Q: What does r²SCAN give for orthorhombic bismuth antimonate (BiSbO4) in Cmmm?
A: The elastic Debye temperature is 398.0 K.